First-principles data

1. CH4* → CH3* + H* on Si-terminated Mo3Si(110) with 7.4 CH3 nm⁻² preadsorbed, lateral cell area: 1.35 nm²: harmonic transition-state theory on optB88-vdW//rev-vdW-DF2 (remark: the same calculation in rev-vdW-DF2 missed its lab check on clean surfaces' barriers; the layer rearranges into a lower form than its reference; the layer has a lower arrangement that the search missed; the barrier may be too high, as the path starts above the reactants' lowest state; the layer rearranges into a higher form than its reference, and a lower one may exist) log10 of the backward rate constant in s⁻¹ (300 °C, per site at unit coverages) 9.1
2. CH3CH2OH* → CH2CH2OH* + H* on Ru(0001) precovered with 2.9 CH2CHCH2/nm², lateral cell area: 1.02 nm²: harmonic transition-state theory on RPBE//rev-vdW-DF2 log10 of the backward rate constant in s⁻¹ (300 °C, per site at unit coverages) 5.3
3. dissociation of adsorbed SiH3OC(CH3)(CHC(CH3)(O)) into adsorbed SiH2OC(CH3)(CHC(CH3)(O)) and an adsorbed H atom on the (100) surface of Rh: harmonic transition-state theory on r²SCAN+rVV10//rev-vdW-DF2 (remark: the same calculation in rev-vdW-DF2 missed its lab check on barriers; it probably has a faster way to split; no saddle, as the path falls straight to the products; a reactant or product has no intact minimum; further bonds break past the saddle) log10 of the backward rate constant in s⁻¹ (300 °C, per site at unit coverages) -12.6
4. CH3CH2OH* → CH3CH2O* + H* on Ir(111) precovered with 2.9 CH2CHCH2/nm², lateral cell area: 1.03 nm²: harmonic transition-state theory on rev-vdW-DF2 (remark: this method missed its lab check on clean surfaces' barriers; the layer rearranges into a higher form than its reference, and a lower one may exist) log10 of the backward rate constant in s⁻¹ (300 °C, per site at unit coverages) 7.5